Computed values

With TASK, we obtain for Pb2S3Sn (110) (space group Pmmn) (11.7-Å-thick slab) a valence band maximum below the vacuum level of 4.4 eV.
With r²SCAN+SOC, we obtain for a neutral Zn vacancy (next to 1 Y, 6 Zn and 7 Zr) in YZr5Zn6 (space group Immm) (24-atom cell) an average DOS within approximately ±0.4 eV of the Fermi level of 0.750 states/eV per atom.
Calculations on FeNi2Pt (100) (space group I-4m2) (7.3-Å-thick slab) with GGA-PBEsol yield a total magnetic moment per atom of 1.2 μB per atom.
With r2SCAN meta-GGA, we obtain for neutral antisite calcium on the barium sublattice (site 1 of 4) in Ba9Ca2Sr (space group P4/mmm) (24-atom simulation cell) an average outward breathing displacement of the defect's nearest neighbours of -0.075 Å and a largest atomic shift in the host crystal of 0.075 Å.
With HSE06+D3(BJ), we obtain for neutral hydrogen in an interstitial position in PtS8Sn2Ti (space group P2/m) (24-atom simulation cell) an average DOS within approximately ±0.4 eV of the Fermi level of 0.089 states/eV per atom.
With r2SCAN meta-GGA, we obtain for Sn substituting for Sb in ScZn2SbO6 (space group R3) (1 in 4) an a-axis lattice constant of 5.227 Å, a unit-cell parameter c of 14.10 Å, a mean dopant–neighbour distance over the 6 closest atoms of 2.061 Å and a volumetric strain based on volume per atom of 0.293 %.
With DFT-LDA, we obtain for a (110) film of FeSi2 (about 8 Å thick) an average DOS within approximately ±0.2 eV of the Fermi level of 0.718 states/eV per atom.
With PET-OMat-S (machine-learned potential), we obtain for Mn3MoTi2 (space group P4/mmm) a lowest zone-center optical phonon frequency (negative if imaginary) of 104.3 1/cm.
With r2SCAN meta-GGA, we obtain for BeCu2S4Sn (space group C2) an effective mass of electrons of 0.21 m_0.
Calculations on Al2GeMgO6 (010) (space group C2/c) (10.2-Å-thick slab) with r2SCAN meta-GGA yield a valence band maximum below the vacuum level of 6.3 eV.
With HSE06 hybrid DFT, we obtain for KSnH (space group P-1) a computed width of the largest electronic gap close to E_F of 0.887 eV and a computed E_LUMO − E_HOMO of 0.887 eV.
Calculations on a neutral Si-on-Au antisite in LaYAuSi3 (space group Fmmm) (24-atom cell) with GGA-PBEsol yield an average DOS within approximately ±0.4 eV of the Fermi level of 0.353 states/eV per atom.
With r2SCAN meta-GGA, we obtain for an oxygen substitutional on nitrogen (site 7 of 8) in Ga7InN8 (space group Pm) (site fraction 1/16) a substitutional energy of -0.8 eV.
Calculations on AlMg2Zn3 (space group R-3m) with r2SCAN meta-GGA yield an average DOS within approximately ±0.4 eV of the Fermi level of 0.307 states/eV per atom.
Calculations on S substituting for O in Ba3SnO (space group Imma) (1 in 6) with r2SCAN meta-GGA yield an a-axis lattice constant of 7.829 Å, a unit-cell parameter b of 11.11 Å, a unit-cell parameter c of 7.885 Å, a mean dopant–neighbour distance over the 6 closest atoms of 3.003 Å and a volumetric strain based on volume per atom of 4.690 %.
Calculations on the (001) surface of K2NiF4 (space group I4/mmm) (6.5 Å film) with HSE06 hybrid DFT (remark: not the ground state) yield a total magnetic moment per atom of 0.3 μB per atom.